Simulation summary

rock-salt MgO, Re substitutional on Mg, spin state with total moment 2 μB for defect charge +3 and 3 μB for defect charge +2 by HSE06 hybrid DFT (remark: the carrier changes its orbital on the way; from an extrapolated curve; such barriers missed their lab check, and real ones can be far lower) -> classical thermal barrier for hole capture from the 1D configuration-coordinate model, starting charge state +2 0.00 eV
monoclinic HfO2, Al substitutional on Hf next to an O-site vacancy, O site, CN = 4 (Hf), d_avg = 2.20 Å, M = 1 μB (q = 0), 0 μB (q = -1), metastable at q = 0 by HSE06 hybrid DFT (remark: such barriers missed their lab check, and real ones can be far lower) -> electron capture barrier E_b (classical, CCD, initial charge state q = 0) 0.09 eV, Marcus barrier for electron capture in charge state 0 0.08 eV
4H-SiC, Ru interstitial, spin magnetic moments of 1 and 0 μB in charge states +1 and 0, respectively, metastable in charge state +1 by r2SCAN meta-GGA (remark: one charge is never the lowest (negative U); from an extrapolated curve; such barriers missed their lab check, and real ones can be far lower) -> classical thermal barrier for hole capture from the 1D configuration-coordinate model, starting charge state 0 0.64 eV
alpha-quartz SiO2 [P3221, #154], Hf substitutional on Si next to a F interstitial, spin magnetic moments of 0 and 1 μB in charge states +1 and 0, respectively, metastable in charge state 0 by HSE06 hybrid DFT (remark: it has rearranged away from the named sites; the same atoms are lower as another defect; the carrier changes its orbital on the way; one vibration describes it poorly; from an extrapolated curve; such barriers missed their lab check, and real ones can be far lower) -> electron capture barrier E_b (classical, CCD, initial charge state q = +1) 0.00 eV
rhombohedral LaAlO3, Al-site vacancy, spin state with total moment 1 μB for defect charge 0 and 0 μB for defect charge -1 by DD-r²SCAN (remark: the same atoms are lower as another defect; one charge is never the lowest (negative U); the carrier changes its orbital on the way; from an extrapolated curve; such barriers missed their lab check, and real ones can be far lower) -> classical thermal barrier for hole capture from the 1D configuration-coordinate model, starting charge state -1 0.00 eV
corundum (Al2O3), As substitutional on Al, spin magnetic moments of 1 and 0 μB in charge states -3 and -4, respectively, metastable in charge state -4 by HISS (remark: one charge is never the lowest (negative U); an unsure charge correction; such barriers missed their lab check, and real ones can be far lower) -> electron capture barrier E_b (classical, CCD, initial charge state q = -3) 0.05 eV, Marcus barrier for electron capture in charge state -3 0.04 eV
zinc-blende BN, Zn substitutional on B, spin state with total moment 1 μB for defect charge 0 and 0 μB for defect charge -1 by HISS (remark: from an extrapolated curve; such barriers missed their lab check, and real ones can be far lower) -> classical thermal barrier for hole capture from the 1D configuration-coordinate model, starting charge state -1 0.26 eV
c-Si, Au on a lattice site next to N on a lattice site, spin state with total moment 2 μB for defect charge 0 and 1 μB for defect charge -1 by HISS (remark: the spin is unsure; from an extrapolated curve; such barriers missed their lab check, and real ones can be far lower) -> electron capture barrier E_b (classical, CCD, initial charge state q = 0) 0.20 eV, classical thermal barrier for hole capture from the 1D configuration-coordinate model, starting charge state -1 0.73 eV
baddeleyite (ZrO2), Au substitutional on Zr, spin state with total moment 1 μB for defect charge 0 and 0 μB for defect charge -1 by DD-r²SCAN (remark: one charge is never the lowest (negative U); the host also self-traps holes; from an extrapolated curve; such barriers missed their lab check, and real ones can be far lower) -> classical thermal barrier for hole capture from the 1D configuration-coordinate model, starting charge state -1 0.01 eV
beta-Ga2O3 [C2/m], Se on O's site, on the O site with 3 Ga neighbours at a mean 1.91 Å, net spin 1 μB at charge +3 and 0 μB at charge +2 by r2SCAN meta-GGA (remark: one charge is never the lowest (negative U); such barriers missed their lab check, and real ones can be far lower) -> electron capture barrier E_b (classical, CCD, initial charge state q = +3) 0.72 eV